With DFT-r2SCAN, we obtain for MgAgZn4 (space group F-43m) a resistivity ρ at 300 K of 11.0 μΩ cm.